| Compound | Space group | System | Functional | Remark | Mean atomic volume [Å^3/atom] |
|---|---|---|---|---|---|
| SnGeS2 | Cm | +1.5% biaxial strain in the (001) plane | r2SCAN | doubtful: it relaxed to a cell whose proportions differ from the given one's by over 8% | 23.6 |